Computed values

Within r2SCAN+SOC, a (001) slab of orthorhombic Ge1 Si1 (Fmmm) (14.6-Å-thick slab passivated with hydrogen) is found to have a valence band maximum below the vacuum level of 4.38 eV.
A (100) slab of tetragonal Cl2 Cs2 F4 Pt1 (I4/mmm) (7.0-Å-thick slab) was studied in LDA, where its valence band maximum below the vacuum level equals 6.72 eV.
Within PBEsol, a (100) slab of tetragonal Cd5 S1 Se4 (I4̄) (4.8-Å-thick slab) is found to have a valence band maximum below the vacuum level of 5.94 eV.
Within HSE06, the (100) surface of ZnGeO3 (Pnma) (5.1 Å film) is found to have a valence band maximum below the vacuum level of 7.31 eV.
Within HSE06, a (010) slab of orthorhombic Cr1 Mg2 N4 Sr1 (Pmn2₁) (11.2-Å-thick slab) is found to have a valence band maximum below the vacuum level of 4.63 eV.
A two-dimensional crystal of monoclinic In1 S1 Sb1 (C2/m) (4-layer stack) was studied in rVV10, where its valence band maximum below the vacuum level equals 5.27 eV.
Within mTASK, a two-dimensional crystal of tetragonal BiOBr (P4/nmm) (3-layer stack) is found to have a valence band maximum below the vacuum level of 7.60 eV. Experimentally, BiOBr (P4/nmm) has an ionisation energy of 5.94 eV (as-prepared powder, UPS).
Within HISS, a two-dimensional crystal of orthorhombic SiP₂ (Pnma) (2-layer stack) is found to have a valence band maximum below the vacuum level of 6.34 eV.
Within HSE12s, a (110) slab of tetragonal As4 Bi1 La5 (I4/mmm) (9.3-Å-thick slab) (remark: doubtful: the k-points may have missed a band edge, or a crossing of bands) is found to have a valence band maximum below the vacuum level of 3.84 eV.
Within r2SCAN, a (100) slab of tetragonal As1 In5 P4 (I4̄) (18.7-Å-thick slab) is found to have a valence band maximum below the vacuum level of 4.73 eV.
A (001) slab of monoclinic Cu1 In1 S3 Sr1 (P2₁/m) (8.1-Å-thick slab) was studied in TASK, where its valence band maximum below the vacuum level equals 4.68 eV.
A sheet of WTe2 was studied in LDA, where its valence band maximum below the vacuum level equals 5.00 eV.